Crystal & Symmetry & Method & Result \\
\hline
BaCa2Se3 & P-3m1 & r2SCAN+rVV10 & distance to the convex hull 37 meV per atom; cohesive energy of the solid 4.78 eV per atom; crystallographic density D$_x$ 4.34 g cm⁻³ \\
CoO$_4$Pu & Cmmm & r2SCAN+U & distance to the convex hull 163 meV per atom; crystallographic density D$_x$ 8.35 g cm⁻³ \\